| crystal | space group | case | method | theoretical minimum direct band gap [eV] | median of the optical transition energies [eV] | strain energy [meV atom⁻¹] | average in-plane normal stress (+ tensile, − compressive) [GPa] |
|---|---|---|---|---|---|---|---|
| BeCaO$_{2}$ | I$\bar{4}$2d, No. 122 | +1.5% biaxial strain in the (001) plane | HSE06 | 6.556 | 11.80 | 3.348 | 3.668 |